First-principles data

Task: estimate the SevenNet-l3i5 (machine-learned potential) result for aluminium niobate in Cmcm, no. 63 (lattice parameters set to AlVO4 values).
Answer: shear modulus (Hill average) 30.99 GPa, Young's modulus (Hill average) 84.92 GPa, Poisson's ratio (Hill average) 0.370, longitudinal speed of sound in a polycrystal 5.777 km/s, transverse speed of sound in a polycrystal 2.624 km/s and elastic Debye temperature 392.4 K

Task: estimate the SevenNet-l3i5 (machine-learned potential) result for La3Pt2CuIn3 in P-62m, no. 189.
Answer: shear modulus (Hill average) 18.58 GPa, Young's modulus (Hill average) 51.64 GPa, elastic constant C11 104.0 GPa, elastic constant C12 66.43 GPa, elastic constant C13 68.13 GPa and elastic constant C33 89.57 GPa